Simulation summary

Fe4Pd5 (space group I4/mmm) by GAM → density of states within about 0.2 eV of the Fermi level 0.983 states/eV per atom, spin polarisation near the Fermi level -71.63 %, largest spin moment on one atom 3.086 μB
AgDySb2 (space group P4/nmm, no. 129) by TASK → density of states within about 0.2 eV of the Fermi level 0.793 states/eV per atom, spin polarisation near the Fermi level -65.39 %, largest spin moment on one atom 4.657 μB
GaGe2Sb (space group I-42d) by PBEsol → density of states within about 0.2 eV of the Fermi level 0.034 states/eV per atom
CoCeC2 (space group Cc, no. 9), (0 1 0) surface, 7.8 Å film by r²SCAN+rVV10 → density of states within about 0.2 eV of the Fermi level 1.137 states/eV per atom
SnCo2Ge (space group P21/c, no. 14), (0 0 1) surface, 13.4 Å film by HISS → density of states within about 0.2 eV of the Fermi level 0.327 states/eV per atom
Pd3InSn2 (space group Cmcm), (100) surface, 12.2 Å film by r²SCAN+SOC → density of states within about 0.2 eV of the Fermi level 0.454 states/eV per atom
CoGe2 (space group C2/m, no. 12) by LDA → density of states within about 0.2 eV of the Fermi level 0.500 states/eV per atom
Sn4SbP2 (space group R-3m, no. 166), (10-11) surface, 7.0 Å film by HSE06 → density of states within about 0.2 eV of the Fermi level 0.245 states/eV per atom
ZrScP2 (space group P4/mmm, no. 123) by r2SCAN → density of states within about 0.2 eV of the Fermi level 0.334 states/eV per atom, mean Fermi velocity 7.374 10⁵ m/s
InZnY2, (110)-oriented slab, about 10 Å thick, with Al for the outermost In by r2SCAN → density of states within about 0.2 eV of the Fermi level 0.960 states/eV per atom
NbTaC2 (space group R3m, no. 160), (11-20) surface, 6.2 Å film by r2SCAN → density of states within about 0.2 eV of the Fermi level 0.368 states/eV per atom
Ga6Ir4Y, (001)-oriented slab, about 9 Å thick (on the ordered crystal's own axes), with Cd for the outermost Ga by vdW-DF2 → density of states within about 0.2 eV of the Fermi level 0.627 states/eV per atom
Zn2YBaGe2 (space group P-3m1, no. 164), (11-20) surface, 6.4 Å film by PBEsol → density of states within about 0.2 eV of the Fermi level 0.436 states/eV per atom
AlGa2Fe6 (space group C2/m, no. 12), (1 0 0) surface, 5.9 Å film by r2SCAN → density of states within about 0.2 eV of the Fermi level 0.516 states/eV per atom, spin polarisation near the Fermi level -27.24 %, largest spin moment on one atom 3.161 μB
La3Pd6Zn2Al (space group P-3m1), (10-10) surface, 14.7 Å film by HSE06 → density of states within about 0.2 eV of the Fermi level 0.446 states/eV per atom
In3Se (space group R-3m), (11-20) surface, 5.9 Å film by r2SCAN → density of states within about 0.2 eV of the Fermi level 0.253 states/eV per atom
SrAl, (11-20) film, about 9 Å thick, with Sn for the outermost Al by HSE06 → density of states within about 0.2 eV of the Fermi level 0.381 states/eV per atom
Mn2Sc2CSi2 (space group I4/mmm, no. 139) by r²SCAN+rVV10 → density of states within about 0.2 eV of the Fermi level 0.651 states/eV per atom, spin polarisation near the Fermi level -23.33 %, largest spin moment on one atom 3.107 μB
Al2Au2Y (space group I4/mmm, no. 139), (1 0 0) surface, 4.1 Å film by r2SCAN → density of states within about 0.2 eV of the Fermi level 1.087 states/eV per atom
GaPd2Mn, (100)-oriented slab, about 8 Å thick ({110} on the underlying tetragonal axes), with In for the outermost Ga by HSE06 → density of states within about 0.2 eV of the Fermi level 0.311 states/eV per atom, largest spin moment on one atom 4.545 μB
RuV7 (space group I4/mmm, no. 139), (1 0 0) surface, 6.3 Å film by r2SCAN → density of states within about 0.2 eV of the Fermi level 1.298 states/eV per atom
AlFe (space group Imma, no. 74), (1 1 0) surface, 9.6 Å film by r2SCAN → density of states within about 0.2 eV of the Fermi level 0.544 states/eV per atom, spin polarisation near the Fermi level -33.31 %, largest spin moment on one atom 2.942 μB
InPd2 (space group C2/m, no. 12), (1 1 0) surface, 3.7 Å film by BLYP (remark: doubtful) → density of states within about 0.2 eV of the Fermi level 0.390 states/eV per atom
Hf2PSe (space group R3m, no. 160), (11-20) surface, 3.6 Å film by r²SCAN+rVV10 (remark: doubtful) → density of states within about 0.2 eV of the Fermi level 0.381 states/eV per atom